Relaxed structures from a DFT study of interstitial H near the interface of Si3N4 on GaN(1-100)

They can include metastable forms and reference structures, such as a clean host or a free molecule. Learned potentials proposed many of the starting structures, and made any amorphous part.

A periodic cell (Ga160H37N300Si100, charge +1), relaxed in HSE06:
597
Lattice="12.7344 10.3688 0 -12.7344 10.3688 0 -0.7444 -0.0573 24.4299" pbc="T T T"
Ga 7.782 12.957 0.448
Ga -1.795 2.406 0.525
N 4.572 4.458 0.535
Ga -8.039 12.759 0.475
Ga -1.791 12.811 0.522
Ga 4.688 12.797 0.452
Ga -4.942 12.959 0.452
N 4.552 14.837 0.529
N -11.301 9.619 0.616
N 1.429 9.579 0.588
N -1.896 4.45 0.693
N -5.048 4.606 0.694
N -1.884 9.693 0.68
N 10.836 9.675 0.691
Ga 1.467 12.903 0.657
N -1.905 14.825 0.748
N 1.293 14.944 0.697
N -5.038 14.974 0.698
Ga 1.475 2.36 0.752
N 4.741 9.687 0.847
Ga -8.172 7.735 0.933
Ga -1.905 7.74 0.908
Ga 4.576 7.752 0.918
N -7.979 9.67 0.854
Ga -1.9 18.083 0.93
Ga 1.285 18.057 0.908
Ga -5.017 7.706 0.963
Ga 1.341 7.718 1.019
Ga 7.723 7.71 0.964
N -4.955 9.643 0.98
N 7.769 9.648 0.98
N 1.357 4.252 1.238
Ga -0.197 10.339 1.509
Ga 12.522 10.287 1.544
N -3.388 12.316 1.54
N -0.186 12.284 1.55
N 9.334 12.316 1.541
N -0.23 1.856 1.59
Ga 3.054 5.11 1.634
Ga 3.05 10.344 1.635
N -9.593 12.23 1.647
N -6.465 12.349 1.587
N 3.094 12.294 1.594
N 6.253 12.356 1.578
Ga 2.95 15.503 1.581
Ga -3.459 5.125 1.727
Ga -0.347 5.124 1.697
Ga 6.128 5.12 1.698
Ga -9.674 10.287 1.661
Ga -3.375 10.381 1.733
Ga 9.354 10.373 1.739
Ga -3.45 15.498 1.741
Ga -0.29 15.512 1.693
Ga 6.101 15.487 1.688
N -6.622 7.052 1.84
N -0.285 7.085 1.784
N 2.947 7.057 1.769
N 6.106 7.057 1.835
Ga -6.502 10.41 1.799
Ga 6.227 10.421 1.796
N -0.315 17.472 1.848
N 2.917 17.454 1.759
N -3.432 7.065 1.866
N -3.45 17.436 1.88
H 1.351 3.95 2.213
N -0.199 9.698 3.401
Ga -3.387 12.917 3.447
Ga -0.208 12.905 3.434
Ga 3.024 12.923 3.447
Ga 9.334 12.914 3.448
N 2.972 14.875 3.441
N -0.207 20.067 3.441
Ga -0.238 2.512 3.464
N -3.426 4.488 3.535
N -0.268 4.488 3.539
N 3.018 4.499 3.51
N -9.749 9.676 3.495
N -3.371 9.706 3.545
N 2.982 9.684 3.462
Ga -9.679 12.899 3.485
Ga -6.538 12.928 3.467
Ga 6.181 12.932 3.458
N -6.592 14.869 3.519
N -3.421 14.856 3.548
N -0.239 14.855 3.51
N 6.129 14.87 3.51
Ga -6.6 7.739 3.623
Ga -3.419 7.744 3.641
Ga -0.25 7.742 3.605
Ga 2.964 7.723 3.601
Ga 6.14 7.745 3.623
N -6.559 9.702 3.59
N 6.169 9.707 3.584
N 9.357 9.706 3.554
Ga -0.252 18.111 3.629
Ga 2.942 18.085 3.583
Ga 9.317 7.742 3.651
N -1.814 1.911 4.41
N 1.401 1.925 4.373
Ga 1.378 5.129 4.433
Ga -11.354 10.333 4.391
Ga -1.765 10.336 4.418
Ga 1.381 10.337 4.377
Ga 4.558 10.342 4.445
Ga 10.96 10.33 4.436
N -8.117 12.282 4.436
N -4.959 12.292 4.416
N -1.789 12.283 4.389
N 1.402 12.289 4.364
N 4.591 12.291 4.408
N 7.759 12.294 4.413
Ga 1.373 15.497 4.409
Ga 4.538 15.513 4.436
Ga -5.017 5.144 4.461
Ga -1.837 5.13 4.483
Ga 4.569 5.142 4.476
N -8.203 7.096 4.499
N -5.012 7.095 4.523
N -1.821 7.09 4.514
N 1.358 7.089 4.472
N 4.543 7.099 4.508
N 7.718 7.097 4.53
Ga -8.169 10.331 4.457
Ga -4.962 10.344 4.474
Ga 7.765 10.346 4.475
Ga -5.003 15.514 4.472
Ga -1.819 15.501 4.465
N -1.83 17.456 4.537
N 1.356 17.453 4.489
Ga 1.39 2.548 6.248
N -11.356 9.694 6.235
N 1.379 9.692 6.22
Ga 1.39 12.918 6.237
Ga -1.803 2.544 6.275
N -5.008 4.507 6.289
N -1.827 4.495 6.309
N 1.383 4.503 6.27
N 4.569 4.511 6.304
Ga -8.189 7.741 6.326
Ga -5.008 7.74 6.342
Ga -1.821 7.731 6.338
Ga 1.366 7.734 6.306
Ga 4.551 7.747 6.333
Ga 7.727 7.741 6.348
N -8.183 9.697 6.28
N -4.975 9.694 6.285
N -1.776 9.689 6.255
N 4.547 9.702 6.269
N 7.755 9.696 6.286
N 10.953 9.688 6.271
Ga -8.149 12.928 6.285
Ga -4.976 12.926 6.277
Ga -1.793 12.913 6.259
Ga 4.574 12.931 6.264
Ga 7.751 12.927 6.274
N -5.003 14.874 6.298
N -1.817 14.862 6.297
N 1.384 14.869 6.255
N 4.554 14.881 6.273
Ga 1.367 18.101 6.31
Ga -1.824 18.097 6.351
N -0.196 1.911 7.192
Ga -3.425 5.134 7.235
Ga -0.216 5.126 7.206
Ga 2.972 5.146 7.219
N -6.601 7.105 7.245
N -3.42 7.088 7.24
N -0.222 7.083 7.215
N 2.953 7.101 7.22
Ga -9.779 10.338 7.184
Ga -6.577 10.345 7.172
Ga -3.373 10.329 7.174
Ga -0.19 10.324 7.187
Ga 2.952 10.34 7.177
Ga 6.152 10.349 7.169
Ga 9.355 10.329 7.181
N -9.756 12.295 7.191
N -6.565 12.299 7.22
N -3.38 12.282 7.195
N -0.192 12.277 7.186
N 2.976 12.294 7.184
N 6.158 12.303 7.209
N 9.343 12.283 7.202
Ga -6.582 15.521 7.243
Ga -3.414 15.501 7.232
Ga -0.21 15.494 7.199
Ga 2.967 15.514 7.207
Ga 6.14 15.52 7.224
N -3.423 17.455 7.25
N -0.22 17.451 7.223
N 2.954 17.468 7.225
Ga -0.192 20.692 7.196
N 6.135 7.107 7.251
N -0.209 4.479 9.039
Ga -0.241 7.718 9.043
Ga 2.954 7.748 9.048
N -9.773 9.705 9.014
N -6.578 9.717 8.98
N -3.384 9.673 8.982
N -0.179 9.674 9.021
N 2.961 9.705 9.007
N 6.153 9.719 8.977
N 9.346 9.674 8.988
Ga -9.75 12.945 9.042
Ga 2.983 12.946 9.035
N -0.207 14.848 9.033
Ga -0.24 18.087 9.049
N -0.18 20.044 9.029
Ga -3.389 2.546 9.058
Ga -0.19 2.527 9.057
N -3.442 4.494 9.07
N 2.986 4.525 9.061
Ga -9.78 7.748 9.05
Ga -3.445 7.719 9.076
Ga -6.599 7.761 9.078
Ga 6.137 7.764 9.083
Ga -3.383 12.914 9.053
Ga -0.188 12.897 9.05
Ga -6.565 12.953 9.077
Ga 6.164 12.955 9.069
N -6.582 14.897 9.075
N -3.436 14.862 9.068
N 2.985 14.894 9.052
N 6.147 14.898 9.061
Ga -3.445 18.087 9.083
N -1.841 7.042 9.938
N 1.352 7.087 9.944
Ga -4.972 10.344 9.874
Ga -1.795 10.283 9.91
Ga 7.758 10.346 9.876
Ga 10.937 10.283 9.914
Ga -8.165 10.395 9.873
Ga 4.567 10.396 9.87
N -1.84 17.411 9.943
N 1.354 17.457 9.95
N -1.785 1.87 9.973
N 1.42 1.903 9.998
Ga -5.026 5.15 10.048
Ga -1.824 5.088 9.954
Ga 1.379 5.126 9.968
Ga 4.58 5.169 10.022
N -8.198 7.122 9.984
N -5.036 7.101 10.037
N 4.536 7.122 9.982
N 7.698 7.101 10.042
Ga -11.335 10.316 9.997
Ga 1.399 10.317 9.992
N -1.781 12.239 9.97
N -4.966 12.307 10
N 1.421 12.272 9.992
N 7.761 12.309 9.999
N -8.177 12.355 10.012
N 4.555 12.356 10.007
Ga -1.819 15.458 9.952
Ga 1.38 15.496 9.963
Ga 4.577 15.539 10.015
Ga -5.019 15.518 10.052
N -4.972 9.68 11.639
N 7.76 9.681 11.64
N -8.12 9.776 11.643
N 4.615 9.776 11.641
N -1.784 9.583 11.689
N 10.948 9.583 11.693
Ga -1.76 2.454 11.832
Ga 1.459 2.519 11.843
N -1.835 4.396 11.756
N 1.406 4.464 11.789
Ga -1.902 7.64 11.761
Ga 1.295 7.732 11.75
Ga -8.248 7.82 11.786
Ga 4.487 7.82 11.783
Ga -1.758 12.825 11.828
Ga 1.46 12.891 11.837
N -1.831 14.766 11.754
N 1.406 14.835 11.785
Ga -1.9 18.009 11.767
Ga 1.297 18.101 11.755
N -5.077 4.545 11.909
N 4.611 4.613 11.887
Ga -5.081 7.759 11.896
Ga 7.655 7.759 11.899
N -11.301 9.69 11.858
N 1.434 9.69 11.853
Ga -8.167 13.035 11.879
Ga -4.933 12.96 11.863
Ga 4.566 13.037 11.873
Ga 7.797 12.961 11.863
N -5.073 14.913 11.912
N 4.61 14.984 11.881
Ga -6.507 10.411 12.539
Ga 6.226 10.413 12.542
N -0.302 6.957 12.629
Ga -3.372 10.144 12.621
Ga 9.36 10.144 12.623
N -6.558 12.332 12.647
N 6.172 12.333 12.647
N -0.299 17.33 12.637
Ga -0.236 4.958 12.709
N 2.856 7.097 12.697
Ga -0.227 10.246 12.749
Ga -0.234 15.331 12.708
N 2.855 17.469 12.706
N -0.096 1.849 12.758
Ga -3.403 4.957 12.79
Ga 2.945 5.163 12.764
N -3.465 6.94 12.765
Ga -12.963 10.243 12.753
Ga -9.596 10.332 12.768
Ga 3.139 10.333 12.764
N -3.349 12.104 12.79
N 9.381 12.104 12.791
N -0.095 12.222 12.753
Ga -3.399 15.326 12.791
Ga 2.944 15.535 12.76
N -3.463 17.309 12.768
N -6.732 7.369 12.935
N 6.002 7.367 12.933
Ga -6.615 5.3 13.044
Ga 6.121 5.297 13.046
N -9.701 12.296 12.988
N 3.034 12.297 12.98
H -6.564 12.504 13.652
H 6.163 12.507 13.652
N -8.89 9.164 14.137
N 3.846 9.16 14.132
H -0.769 9.877 14.14
H -0.773 20.245 14.143
Si -10.063 7.982 14.229
Si 2.674 7.977 14.218
N -3.77 9.199 14.205
N 8.962 9.197 14.207
Si -0.299 7.42 14.293
Si 5.459 8.551 14.346
Si -0.297 17.792 14.303
N -3.437 3.883 14.373
N -0.317 4.045 14.352
N 3.17 4.348 14.417
Si -3.459 7.543 14.442
Si -7.279 8.554 14.351
N -6.363 9.97 14.365
N 6.372 9.968 14.368
N -3.433 14.252 14.372
N -0.314 14.422 14.352
N 3.17 14.723 14.412
Si -3.457 17.911 14.443
Si -3.155 2.193 14.51
Si -0.109 2.385 14.463
Si -3.151 12.563 14.508
Si -0.107 12.762 14.457
N 1.061 8.446 14.601
Si 2.909 13.041 14.647
N 1.058 18.822 14.614
Si -9.828 13.037 14.656
N -1.854 7.507 14.957
N -6.72 15.367 14.998
N 6.015 15.374 14.994
N -1.854 17.879 14.962
N -1.57 1.778 15.125
N -1.566 12.15 15.121
Si -4.858 10.045 15.179
Si 7.876 10.041 15.183
N 1.395 2.157 15.405
N 0.285 6.291 15.419
N 1.397 12.531 15.392
N 0.285 16.668 15.435
H -1.566 0.855 15.539
Si 4.47 4.429 15.532
N -4.316 6.324 15.491
H -1.558 11.229 15.539
Si 4.471 14.803 15.526
N -4.315 16.691 15.489
N -4.152 11.602 15.622
N 8.581 11.599 15.625
N 2.876 7.146 15.68
N 5.578 7.577 15.747
N 2.873 17.528 15.696
Si -0.371 4.831 15.847
N -7.162 7.584 15.755
N -8.481 13.034 15.826
N 4.263 13.035 15.809
Si -3.562 4.686 15.855
H -1.795 7.276 15.94
Si -3.558 15.055 15.854
Si -0.367 15.203 15.851
H -1.796 17.647 15.946
Si -5.98 6.313 16.032
Si 6.759 6.309 16.031
Si 1.275 7.45 16.082
Si 1.273 17.831 16.1
N -1.964 4.857 16.516
N 7.691 9.047 16.545
N -5.047 9.053 16.539
H -5.415 13.899 16.457
H 7.317 13.899 16.47
N -1.963 15.231 16.515
Si -8.542 7.129 16.695
Si 4.196 7.124 16.679
H -6.02 8.796 16.669
H 6.718 8.791 16.675
N -4.487 3.562 16.883
N -10.515 10.494 16.91
N 2.22 10.495 16.879
N -4.488 13.933 16.879
N 4.259 5.385 16.991
N 4.258 15.754 16.987
Si 1.611 1.768 17.147
H 1.568 4.88 17.117
Si 1.61 12.141 17.13
H 1.567 15.251 17.125
N 0.63 4.514 17.235
N 0.631 14.877 17.236
Si -4.093 12.257 17.287
Si 8.641 12.253 17.289
Si -8.327 12.625 17.488
Si 4.409 12.625 17.471
N 0.786 8.037 17.551
H -2.84 9.79 17.593
H 9.9 9.789 17.595
N 0.794 18.409 17.578
Si 1.025 9.738 17.831
N -6.134 6.269 17.896
N 6.606 6.269 17.896
Si -4.22 9.482 17.943
Si 8.522 9.475 17.948
Si -11.703 9.738 17.87
N -0.704 9.96 17.921
N -7.964 10.988 18.041
N 4.772 10.986 18.027
N -0.699 20.328 17.951
Si -1.875 5.346 18.125
N -8.902 8.116 18.083
N 3.843 8.119 18.055
Si -9.313 9.861 18.11
Si 3.42 9.863 18.08
N 2.834 12.901 18.14
Si -1.873 15.716 18.124
N -9.904 12.9 18.168
N -7.122 13.674 18.242
N 5.608 13.672 18.236
Si 5.362 15.472 18.25
N 0.229 2.008 18.28
N -2.647 2.119 18.279
Si 5.37 5.104 18.251
N -1.834 7.042 18.304
N -5.011 11.049 18.298
N 7.727 11.044 18.299
N 0.228 12.373 18.263
N -2.647 12.489 18.273
N -1.825 17.409 18.317
Si -0.662 8.229 18.448
Si -0.655 18.593 18.477
Si -1.246 1.059 18.707
Si 0.355 3.708 18.715
Si -1.244 11.428 18.692
Si 0.358 14.071 18.721
H 2.326 6.231 18.9
H 2.324 16.571 18.865
N -3.405 5.139 18.971
N -4.294 8.089 18.95
N 8.457 8.084 18.963
Si -6.535 10.66 19.026
Si 6.198 10.655 19.019
N -3.405 15.508 18.971
N -1.171 4.217 19.244
N 2.077 9.87 19.211
N -1.17 14.588 19.24
Si -5.895 7.522 19.27
Si 6.854 7.52 19.271
N -10.649 9.882 19.253
Si -2.79 3.522 19.403
Si -3.217 6.854 19.366
Si 3.442 7.038 19.395
N -6.706 9.022 19.406
N 6.034 9.016 19.399
Si -2.784 13.893 19.402
Si -3.202 17.215 19.387
Si 3.409 17.383 19.411
N 4.763 5.873 19.709
N 4.757 16.238 19.706
Si 2.747 2.914 19.881
N 1.545 4.19 19.918
H -5.244 4.362 19.887
Si -6.944 13.156 19.907
Si 5.777 13.151 19.9
Si 2.744 13.265 19.858
N 1.552 14.545 19.916
H -5.236 14.74 19.904
N -0.146 8.393 20.052
H -7.406 8.948 20.139
H 5.325 8.94 20.124
N -0.147 18.762 20.085
N -1.688 10.841 20.351
N 11.054 10.859 20.37
Si 1.486 8.947 20.488
Si -11.252 8.955 20.529
N -6.723 11.562 20.512
N 6.006 11.557 20.504
N -8.425 13.66 20.503
N 4.298 13.651 20.499
N -5.789 14.23 20.595
N 6.941 14.22 20.579
N -9.925 7.847 20.813
N 2.894 7.915 20.783
N -3.297 2.838 20.934
H -0.671 3.294 20.889
N -3.297 13.204 20.927
H -0.671 13.722 20.942
N -2.81 6.903 20.991
N -5.87 7.24 21
N 6.875 7.237 21.001
N 2.103 12.19 21.002
N -2.77 17.253 21.009
Si 4.772 4.821 21.111
Si -0.861 9.522 21.146
N -10.621 12.306 21.117
Si 4.763 15.184 21.105
H -2.17 6.139 21.216
H -2.063 16.545 21.217
Si -0.862 19.897 21.171
H -5.716 6.285 21.283
H 7.011 6.28 21.286
Si 1.746 5.034 21.42
H 2.765 11.527 21.378
Si -2.123 12.085 21.547
Si 1.733 15.355 21.461
Si -2.13 1.716 21.567
N -0.666 2.578 21.611
H -9.926 11.729 21.577
N -0.648 12.914 21.555
N -12.045 9.806 21.816
N 0.697 9.78 21.793
N 3.324 5.216 21.881
Si -4.719 13.609 21.876
Si 8.001 13.61 21.865
N 3.333 15.607 21.868
N 1.109 6.551 22.131
Si 0.945 12.696 22.148
Si 0.918 2.438 22.227
H -1.246 3.956 22.348
Si -6.851 11.386 22.297
Si 5.886 11.391 22.289
Si 2.636 7.517 22.447
Si -2.971 7.849 22.361
Si -5.806 8.274 22.437
Si 6.934 8.273 22.439
N 1.145 16.759 22.359
Si -2.958 18.195 22.383
N -1.763 9.067 22.508
H -1.174 14.279 22.466
Si 2.609 17.814 22.497
N -1.766 19.431 22.523
N -4.23 9.046 22.646
N 8.509 9.031 22.649
N 1.094 4.103 22.726
N -1.421 4.922 22.674
N -6.994 9.596 22.67
N 5.744 9.601 22.67
N 1.21 14.29 22.664
N -7.181 15.24 22.691
N 5.553 15.219 22.683
N -4.333 4.619 22.842
N -5.625 12.482 22.909
N 7.114 12.48 22.903
N -4.299 14.977 22.857
N -1.288 15.219 22.865
Si 0.132 5.485 23.052
N -10.05 9.186 23.109
N 2.699 9.211 23.089
N -2.602 11.695 23.189
N 10.129 11.683 23.201
N -8.313 11.621 23.306
N 4.434 11.638 23.303
Si 4.044 5.291 23.437
Si -2.904 10.029 23.373
Si 9.826 10.011 23.387
Si -11.509 10.101 23.381
Si 1.221 10.088 23.359
Si 0.323 15.566 23.429
Si 4.05 15.661 23.428
Si -2.849 5.18 23.542
Si -5.777 5.338 23.519
Si -8.549 9.915 23.532
Si 4.196 9.943 23.527
Si -5.753 15.707 23.523
N 1.042 1.425 23.575
N -5.844 7.035 23.644
N 6.873 7.036 23.647
N 1.007 11.755 23.56
Si -2.79 15.527 23.577
N -2.829 6.84 23.712
N -9.008 6.923 23.682
N 3.651 6.911 23.681
N -2.855 17.189 23.73
H 0.007 17.183 24.087
H 0.157 6.223 24.36
H -5.764 9.841 24.426
H 6.968 9.846 24.426
